Calculated properties

compound	space group	case	functional	remark	result
CdI2-type CaI2	P-3m1	-	r2SCAN+D3(BJ)	-	frequency of the highest optical mode at Γ in the computed cell 207.6 cm-1
AsCsZn	Cmcm	-	DFT-PBEsol	-	frequency of the highest optical mode at Γ in the computed cell 232.7 cm-1
As2Au2GeSn	P1	-	DFT-PBEsol	-	frequency of the highest optical mode at Γ in the computed cell 243.7 cm-1; enthalpy of mixing ΔH_mix from the C2 end members AuSnAs and AuGeAs 11.15 meV per atom
ordered PtSe0.5S0.5	Fmmm	-	DFT-PBEsol	-	frequency of the highest optical mode at Γ in the computed cell 400.1 cm-1; enthalpy of mixing ΔH_mix from the P42/mmc end members PtS and PtSe 23.77 meV per atom
BiLi2Na	Immm	-	DFT-HSE06	doubtful: two programs disagree under PBEsol	frequency of the highest optical mode at Γ in the computed cell 345.4 cm-1
CdSSeZn	Pmc21	-	DFT-PBEsol	-	frequency of the highest optical mode at Γ in the computed cell 308.9 cm-1
Hg3SSe2	Cm	-	DFT-r2SCAN	-	frequency of the highest optical mode at Γ in the computed cell 253.5 cm-1
AgNaS4Y2	Pm	-	DFT-PBEsol	-	frequency of the highest optical mode at Γ in the computed cell 312.4 cm-1
cubic InN	-	-	DFT-r2SCAN	-	frequency of the highest optical mode at Γ in the computed cell 573.0 cm-1
ZrPtPdIn	Imm2	-	MACE-MPA-0 (machine-learned potential)	-	frequency of the highest optical mode at Γ in the computed cell 160.7 cm-1
GePbSn8	P4/m	-	DFT-HSE06	-	frequency of the highest optical mode at Γ in the computed cell 107.0 cm-1
Al2GaAsP2	I-4m2	-	SOGGA	-	frequency of the highest optical mode at Γ in the computed cell 440.0 cm-1
Na4SeS3	P3m1	-	DFT-HSE06	-	frequency of the highest optical mode at Γ in the computed cell 467.8 cm-1; enthalpy of mixing ΔH_mix from the P63/mmc end members NaSe and NaS 6.766 meV per atom
GeSY2	R-3m	-	PET-OMAD-S (machine-learned potential)	-	frequency of the highest optical mode at Γ in the computed cell 253.4 cm-1
Na2O4SiSr	I-42m	-	DFT-HSE06	-	frequency of the highest optical mode at Γ in the computed cell 872.4 cm-1; orientationally averaged effective hole mass (harmonic average) 3.463 m_0
Li3RhO4	Cmmm	+2% biaxial strain in the (010) plane	revPBE0	-	frequency of the highest optical mode at Γ in the computed cell 717.0 cm-1; maximum local spin moment 0.999 μ_B; energy relative to the unstrained structure 3.255 meV per atom; average in-plane normal stress (+ tensile, − compressive) 2.825 GPa
CsBeBr3	C2/m	-	DFT-r2SCAN	-	frequency of the highest optical mode at Γ in the computed cell 533.4 cm-1
As5B3GaIn	Cm	-	DFT-PBEsol	-	frequency of the highest optical mode at Γ in the computed cell 602.5 cm-1; enthalpy of mixing ΔH_mix from the Imm2 end members InGa4As5 and InB4As5 61.41 meV per atom
Mg2SSe3Zn2	Pc	-	DFT-r2SCAN	-	frequency of the highest optical mode at Γ in the computed cell 338.5 cm-1; enthalpy of mixing ΔH_mix from the Pna21 end members MgZnS2 and MgZnSe2 1.855 meV per atom
CoCuNi2	P4/mmm	-	EAM (force field)	-	frequency of the highest optical mode at Γ in the computed cell 315.3 cm-1
Sc2Te3	C2/c	-	PET-OMAD-S (machine-learned potential)	-	frequency of the highest optical mode at Γ in the computed cell 249.6 cm-1
KPb2RbS3	Cm	-	PET-MAD-S 1.6+D3(BJ) (machine-learned potential)	-	frequency of the highest optical mode at Γ in the computed cell 283.6 cm-1
CuGaHg2SSe2Te	P1	-	DFT-r2SCAN	-	frequency of the highest optical mode at Γ in the computed cell 290.8 cm-1; enthalpy of mixing ΔH_mix from the Cm end members CuHg2GaTe3S and CuHg2GaSe3S 8.494 meV per atom
ordered In0.75Ga0.25P	Amm2	-	r2SCAN+D3(BJ)-ATM	-	frequency of the highest optical mode at Γ in the computed cell 366.1 cm-1; enthalpy of mixing ΔH_mix from the P42/mnm end members GaP and InP 22.04 meV per atom
ordered In0.25Ga0.75As	Pm	-	DFT-PBEsol	-	frequency of the highest optical mode at Γ in the computed cell 260.6 cm-1
AgAt6Au2Li3	P31m	-	PET-MAD-S 1.6 (machine-learned potential)	-	frequency of the highest optical mode at Γ in the computed cell 266.9 cm-1; enthalpy of mixing ΔH_mix from the P3m1 end members LiAgAt2 and LiAuAt2 -0.680 meV per atom
HgZn2TeSe2	Imm2	-	PET-OMat-S+D3(BJ) (machine-learned potential)	-	frequency of the highest optical mode at Γ in the computed cell 203.0 cm-1
ClCsIK	R3m	-	DFT-PBEsol	-	frequency of the highest optical mode at Γ in the computed cell 118.9 cm-1
LaErIr2Al	C2	-	SevenNet-0 (machine-learned potential)	-	frequency of the highest optical mode at Γ in the computed cell 277.5 cm-1
BeF2H2Mg	C2	-	DFT-PBEsol	-	frequency of the highest optical mode at Γ in the computed cell 1834 cm-1
ZnHgWO4	Cc	-	DFT-HSE06	-	frequency of the highest optical mode at Γ in the computed cell 937.9 cm-1; enthalpy of mixing ΔH_mix from the C2/c end members Zn2WO4 and Hg2WO4 -98.94 meV per atom
AlCo2Si	P4/mmm	-	PET-OMat-S (machine-learned potential)	-	frequency of the highest optical mode at Γ in the computed cell 405.3 cm-1; enthalpy of mixing ΔH_mix from the Pm-3m end members CoSi and CoAl -44.20 meV per atom